DFT results

At the WC level, an In(Mg) center in MgPtCu₄ in F4̄3m, #216 (substitution level 1/4) shows a mean density of states in a window of roughly ±0.4 eV centred on EF of 0.371 states/eV per atom. At the r2SCAN level, La₂Pd₄Ge₃Si in P4̄m2, #115 shows a mean density of states in a window of roughly ±0.4 eV centred on EF of 0.509 states/eV per atom. According to PBEsol, GdCdGa in P31m, #157 has a mean density of states in a window of roughly ±0.4 eV centred on EF of 0.740 states/eV per atom, a spin polarization near EF of -55.88 % and a largest local magnetic moment (spin contribution) of 7.003 μB. At the HSE06 level, a neutral Zn vacancy in Cu4ZnAl3 in Pmma (32-atom cell) shows a mean density of states in a window of roughly ±0.4 eV centred on EF of 0.172 states/eV per atom. According to r2SCAN, a Co(Ni) center (site 3 of 3) in Sc₃Ni₇B₂ in C2/m, #12 (substitution level 1/21) has a mean density of states in a window of roughly ±0.4 eV centred on EF of 0.528 states/eV per atom. At the r2SCAN level, V₆FeIr in Pm3̄, #200 shows a mean density of states in a window of roughly ±0.4 eV centred on EF of 0.716 states/eV per atom. At the LDA level, a Cl(S) center in Y₂SiS in I4₁/amd, #141 (10% Cl substitution) shows a mean density of states in a window of roughly ±0.4 eV centred on EF of 0.242 states/eV per atom. At the rSCAN level, La₅P₄S in C2/m, #12 shows a mean density of states in a window of roughly ±0.4 eV centred on EF of 0.231 states/eV per atom. According to LDA, Ge₃Bi₂S₆ in R3m, #160 has a mean density of states in a window of roughly ±0.4 eV centred on EF of 0.202 states/eV per atom. At the r2SCAN level, a La(Sr) center in SrPt₂In₂ in P2₁/m, #11 (25% La substitution) shows a mean density of states in a window of roughly ±0.4 eV centred on EF of 0.464 states/eV per atom. At the optB88-vdW level, Ni3Bi2Se2 in I213 shows a mean density of states in a window of roughly ±0.4 eV centred on EF of 0.351 states/eV per atom. According to vdW-DF-cx, Ba₃Cu₃Si₂ in R3̄m, #166 has a mean density of states in a window of roughly ±0.4 eV centred on EF of 0.389 states/eV per atom. According to HSE06, a neutral V(Sc) center (14-fold site) in Sc₄IrCu₂Zn in R3̄m, #166 (periodic cell with 32 atoms) has a mean density of states in a window of roughly ±0.4 eV centred on EF of 0.516 states/eV per atom. At the r2SCAN level, La₆In₂C in Fm3̄m, #225 shows a mean density of states in a window of roughly ±0.4 eV centred on EF of 0.919 states/eV per atom. According to r2SCAN, an O(B) center in Mn₂B in I4/mcm, #140 (12.5% O substitution) has a mean density of states in a window of roughly ±0.4 eV centred on EF of 0.944 states/eV per atom. At the rVV10 level, a neutral Hf interstitial in Hf3TiS4Se4 in P-3m1 (36-atom cell) shows a mean density of states in a window of roughly ±0.4 eV centred on EF of 0.363 states/eV per atom. At the vdW-DF level, a neutral Alᵢ center in BaPt₄Al₆ in P6̄m2, #187 (periodic cell with 33 atoms) shows a mean density of states in a window of roughly ±0.4 eV centred on EF of 0.329 states/eV per atom. At the HSE06 level, PdAl₄Si in I4₁/amd, #141 shows a mean density of states in a window of roughly ±0.4 eV centred on EF of 0.213 states/eV per atom. According to r2SCAN, a Zn(Mn) center in Cu3Au-type MnNi₃ (substitution level 1/8) has a mean density of states in a window of roughly ±0.4 eV centred on EF of 0.688 states/eV per atom, a spin polarization near EF of -29.30 %, a net spin magnetization integrated over the cell of 39.56 μB and a largest local magnetic moment (spin contribution) of 3.624 μB. According to PBEsol, a neutral Pd vacancy in PdAuSnBi in P3m1 (36-atom cell) has a mean density of states in a window of roughly ±0.4 eV centred on EF of 0.442 states/eV per atom. According to SG4, a neutral Ge(Pt) center (5-fold site) in La₂Pt₃InGe₄ in P4̄m2, #115 (periodic cell with 30 atoms) has a mean density of states in a window of roughly ±0.4 eV centred on EF of 0.305 states/eV per atom. According to PBEsol, a Ca(Mg) center in Mg₂ScNi₉ in R3̄m, #166 (substitution level 1/6) has a mean density of states in a window of roughly ±0.4 eV centred on EF of 1.051 states/eV per atom, a spin polarization near EF of -14.84 %, a net spin magnetization integrated over the cell of 4.944 μB and a largest local magnetic moment (spin contribution) of 0.221 μB. According to optB88-vdW, ScZrBi in I4/mmm, #139 has a mean density of states in a window of roughly ±0.4 eV centred on EF of 0.967 states/eV per atom. According to HSE06, Ni9PbGe2 in P-3m1 (remark: doubtful: the average over energy may be far from the value at the Fermi level itself, and can even change the other way) has a mean density of states in a window of roughly ±0.4 eV centred on EF of 0.494 states/eV per atom. At the LDA level, PbRu₂ZrO₆ in R3, #146 shows a mean density of states in a window of roughly ±0.4 eV centred on EF of 0.667 states/eV per atom, a spin polarization near EF of -15.64 % and a largest local magnetic moment (spin contribution) of 0.455 μB. According to PBEsol, Pt4PdCu7 in P-3m1 has a mean density of states in a window of roughly ±0.4 eV centred on EF of 0.430 states/eV per atom, a VRH shear modulus G of 81.75 GPa, a VRH-averaged elastic modulus E of 217.3 GPa, a single-crystal elastic constant C11 of 366.4 GPa, a single-crystal elastic constant C12 of 155.7 GPa and a single-crystal elastic constant C13 of 132.0 GPa. At the AM05 level, a neutral V(Hf) center (14-fold site) in Hf₃Rh₄In in R3̄m, #166 (periodic cell with 32 atoms) shows a mean density of states in a window of roughly ±0.4 eV centred on EF of 0.666 states/eV per atom. According to MS-PBEl, TaW₄Mo in P2₁/m, #11 has a mean density of states in a window of roughly ±0.4 eV centred on EF of 0.418 states/eV per atom. At the r2SCAN+D3(BJ)-ATM level, TiPd₂Au₄ in C2/m, #12 shows a mean density of states in a window of roughly ±0.4 eV centred on EF of 0.473 states/eV per atom. According to HSE06, an O(N) center (site 2 of 3) in Nb₄VN₅ in P6̄m2, #187 (substitution level 1/20) has a mean density of states in a window of roughly ±0.4 eV centred on EF of 0.069 states/eV per atom. At the r2SCAN+SOC level, a Ta(Y) center (3-fold site) in Y₅Ir₂Ga in Fmmm, #69 (substitution level 1/20) shows a mean density of states in a window of roughly ±0.4 eV centred on EF of 0.849 states/eV per atom. According to r2SCAN+SOC, a neutral Sr(Mg) center in Sr₆Mg₂N in Fm3̄m, #225 (periodic cell with 36 atoms) has a mean density of states in a window of roughly ±0.4 eV centred on EF of 0.890 states/eV per atom.